First-principles data

r2SCAN meta-GGA run on CrCoNi2 (I-4m2) finished: saturation magnetization = 0.16 T, spin polarization ratio at the Fermi level = 66 %
r2SCAN meta-GGA run on Co3MoHf2 (P6_3/mmc, hexagonal) finished: D(EF) = 0.58 per eV per atom
r2SCAN meta-GGA run on Co3Tm2Si5 (C2/c, monoclinic) finished: C46 = -6.5 GPa
r2SCAN shifted to the HSE06 gap run on RaLi3P2 (C2/m, monoclinic) finished: refractive index along the b axis at 589 nm = 3.07, refractive index at 589 nm normal to the bc plane = 3.05, real part of the refractive index for E ∥ c at 589 nm = 3.15
r2SCAN meta-GGA run on Zn2Cu5Sc (P4/mmm, tetragonal) finished: Sc 3d orbital occupancy per atom = 2.2, barycentre of the filled part of the Sc 3d band referenced to the Fermi energy = -2.28 eV, Cu 3d orbital occupancy per atom = 9.8, barycentre of the filled part of the Cu 3d band referenced to the Fermi energy = -3.21 eV, Zn 3d orbital occupancy per atom = 10, barycentre of the filled part of the Zn 3d band referenced to the Fermi energy = -7.43 eV
r2SCAN meta-GGA run on InIr2Mg3 (Cmmm, orthorhombic) finished: interband ε2 at 3 eV = 12, interband ε2 at 5 eV = 6.4
r2SCAN meta-GGA run on LaNiPO (P4/nmm) finished: interband ε2 at 3 eV = 5.8, interband ε2 at 5 eV = 4.9
r2SCAN meta-GGA run on Y6SbP2Se3 (C2/m, monoclinic) finished: shortest Y–P bond length = 2.78 angstrom, shortest Y–Se bond length = 2.86 angstrom, shortest Y–Sb bond length = 2.97 angstrom